Simulation summary

Task: estimate the r²SCAN + spin-orbit coupling result for BaSr2Sb2 [P-3m1] (remark: The undoped crystal's own electrons and holes change the coefficient by 10 μV/K or more up to 10¹⁸ per cm³ at 900 K, and the second set's often at heavier doping and lower temperature too. Those values hang on the gap, and on giving electrons and holes the same relaxation time. r2SCAN usually makes a gap too narrow. HSE06 gives these bands a gap of 1.58 eV).
Answer: undoped conductivity over relaxation time (900 K) 0.0022 ×10¹⁸ per Ω m s

Task: estimate the HSE06 + spin-orbit coupling result for HgGeSe [C2/m].
Answer: undoped conductivity over relaxation time (best conducting, 300 K) 140 ×10¹⁸ per Ω m s, undoped conductivity over relaxation time (best conducting, 600 K) 140 ×10¹⁸ per Ω m s, undoped conductivity over relaxation time (best conducting, 900 K) 140 ×10¹⁸ per Ω m s, undoped conductivity over relaxation time (second, 300 K) 53 ×10¹⁸ per Ω m s, undoped conductivity over relaxation time (second, 600 K) 54 ×10¹⁸ per Ω m s and undoped conductivity over relaxation time (second, 900 K) 57 ×10¹⁸ per Ω m s

Q: What does r²SCAN + spin-orbit coupling give for α-Na2PtO3?
A: The undoped conductivity over relaxation time (best conducting, 900 K) is 0.00017 ×10¹⁸ per Ω m s, the undoped conductivity over relaxation time (second, 900 K) is 0.00014 ×10¹⁸ per Ω m s and the undoped conductivity over relaxation time (third, 900 K) is 4.9e-05 ×10¹⁸ per Ω m s.

Task: estimate the HSE06 + spin-orbit coupling result for NaNbN2 [R-3m].
Answer: undoped conductivity over relaxation time (900 K) 0.00012 ×10¹⁸ per Ω m s

Task: estimate the r²SCAN + spin-orbit coupling result for orthorhombic RuB2 (remark: The undoped crystal's own electrons and holes change the coefficient by 10 μV/K or more up to 10²¹ per cm³ at 300 K, up to 10²¹ at 600 K and up to 10²¹ at 900 K, and the second set's often at heavier doping and lower temperature too. Those values, of which some even have their sign reversed, hang on the overlap, and on giving electrons and holes the same relaxation time. r2SCAN can close a real gap. HSE06 gives these bands no gap).
Answer: undoped conductivity over relaxation time (a, 300 K) 210 ×10¹⁸ per Ω m s, undoped conductivity over relaxation time (a, 600 K) 220 ×10¹⁸ per Ω m s, undoped conductivity over relaxation time (a, 900 K) 220 ×10¹⁸ per Ω m s, undoped conductivity over relaxation time (b, 300 K) 370 ×10¹⁸ per Ω m s, undoped conductivity over relaxation time (b, 600 K) 370 ×10¹⁸ per Ω m s and undoped conductivity over relaxation time (b, 900 K) 370 ×10¹⁸ per Ω m s

Q: What does HSE06 + spin-orbit coupling give for CaYCuTe3 [P2_1/m]?
A: The undoped conductivity over relaxation time (best conducting, 600 K) is 0.0014 ×10¹⁸ per Ω m s, the undoped conductivity over relaxation time (best conducting, 900 K) is 0.047 ×10¹⁸ per Ω m s, the undoped conductivity over relaxation time (second, 600 K) is 0.00087 ×10¹⁸ per Ω m s, the undoped conductivity over relaxation time (second, 900 K) is 0.029 ×10¹⁸ per Ω m s, the undoped conductivity over relaxation time (third, 600 K) is 0.00019 ×10¹⁸ per Ω m s and the undoped conductivity over relaxation time (third, 900 K) is 0.0061 ×10¹⁸ per Ω m s.

Task: estimate the r²SCAN + spin-orbit coupling result for BaCaGe [Pnma] (remark: The undoped crystal's own electrons and holes change the coefficient by 10 μV/K or more up to 10¹⁹ per cm³ at 600 K and up to 10²⁰ at 900 K, and the second set's often at heavier doping and lower temperature too. Those values, of which some even have their sign reversed, hang on the gap, and on giving electrons and holes the same relaxation time. r2SCAN usually makes a gap too narrow. HSE06 gives these bands a gap of 0.68 eV).
Answer: undoped conductivity over relaxation time (300 K) 0.00019 ×10¹⁸ per Ω m s, undoped conductivity over relaxation time (600 K) 0.052 ×10¹⁸ per Ω m s and undoped conductivity over relaxation time (900 K) 0.42 ×10¹⁸ per Ω m s

Q: What does r²SCAN + spin-orbit coupling give for YScN2 [R-3m] (remark: The undoped crystal's own electrons and holes change the coefficient by 10 μV/K or more up to 10¹⁹ per cm³ at 600 K and up to 10¹⁹ at 900 K, and the second set's often at heavier doping and lower temperature too. Those values, of which some even have their sign reversed, hang on the gap, and on giving electrons and holes the same relaxation time. r2SCAN usually makes a gap too narrow. HSE06 gives these bands a gap of 0.94 eV)?
A: The undoped conductivity over relaxation time (300 K) is 0.0010 ×10¹⁸ per Ω m s, the undoped conductivity over relaxation time (600 K) is 0.16 ×10¹⁸ per Ω m s and the undoped conductivity over relaxation time (900 K) is 1.1 ×10¹⁸ per Ω m s.